Calculated properties

Q: What does PBE give for a 2D sheet of ZrS2 (+0.75% uniaxial strain along a shortest lattice vector)?
A: The total energy per atom referenced to zero strain is 0.452 meV per atom and the 2D uniaxial stress σ (positive in tension) is 0.532 N/m.